Computed values

hexagonal V4GaC3 in No. 194; DFT (r2SCAN); surface energy of the lowest termination of the easiest face at the C-rich limit 2.02 J/m²; work function of the lowest termination of the easiest face at the C-rich limit 4.23 eV
orthorhombic Y3CBi in No. 65; DFT (r2SCAN); surface energy of the lowest termination of the easiest face at the C-rich limit 0.51 J/m²; work function of the lowest termination of the easiest face at the C-rich limit 3.78 eV
Hf2V2C3 in R-3m, rich: C; DFT (r2SCAN); surface energy of the lowest termination of the easiest face at the C-rich limit 1.83 J/m²; work function of the lowest termination of the easiest face at the C-rich limit 3.99 eV
Zr2Ta2C3 in C2/m; DFT (r2SCAN); surface energy of the lowest termination of the easiest face at the C-rich limit 2.38 J/m²
monoclinic ZrTiC in No. 12; DFT (r2SCAN); surface energy of the lowest termination of the easiest face at the C-rich limit 1.73 J/m²; work function of the lowest termination of the easiest face at the C-rich limit 4.45 eV
W2C in P-31m; DFT (r2SCAN); surface energy of the lowest termination of the easiest face at the C-rich limit 2.49 J/m²; work function of the lowest termination of the easiest face at the C-rich limit 4.72 eV